Calculated properties

Compound & Symmetry & Case & Theory & Resistivity at 300 K [μΩ cm] \\
\hline
TaNb₂WP₄ & No. 25 & - & r²SCAN & 45 \\
Ta₂Ru & No. 139 & - & GGA-PBEsol & 51 \\
V₄CP₂N & No. 164 & - & r²SCAN & 40 \\
TiPdIrAu & I-4m2 & on the lattice of TiPdNiAu & GGA-PBEsol & 14 \\
HfTiNbSn & No. 99 & - & r²SCAN & 35 \\
MgSc3Ru2 & P4/mmm & - & r²SCAN & 12 \\
Cu₆GaGe & No. 187 & lattice parameters set to Cu₆SnGe values & r²SCAN & 10 \\
TaW₃Nb₂ & No. 35 & lattice parameters set to TaW₃Mo₂ values & GGA-PBEsol & 8 \\
LaAgIn₃ & No. 107 & - & GGA-PBEsol & 26 \\
VTa₃ & No. 123 & - & GGA-PBEsol & 18 \\
Cu2Ag & Fd-3m & - & GGA-PBEsol & 4 \\
IrCo₂Al₃ & No. 65 & - & r²SCAN & 5 \\